Calculated properties

compound; system; functional; remark; lg(k_rev/s⁻¹) at 300 °C, site-normalised, unit coverages
elementary step CH3CH2I(ads) → CH2CH2I(ads) + H(ads) on Mo(110) at a toluene precoverage of 1.1 nm⁻²; supercell area of 1.75 nm²; harmonic transition-state theory on rev-vdW-DF2; "this method missed its lab check on clean surfaces' barriers; an adsorbed state may be short-lived; the path may rise further; only an estimate, as no saddle converged; further bonds break past the saddle"; 12.3
surface step NiCl2* + Al* → AlCl* + NiCl* on the (111) face of nickel; -; harmonic transition-state theory on RPBE//rev-vdW-DF2; "the saddle is only one stage's, and another may be higher; DFT didn't follow the whole path"; 4.9